Calculated properties

Crystal & Symmetry & Theory & Remark & Total energy minus that of the P$\bar{3}$m1 configuration in which 12% of pairs are unlike [meV atom⁻¹] \\
\hline
In2PAs & P3m1 & SCAN+rVV10 & doubtful: it includes the strain energy of another functional's geometry & -1.975 \\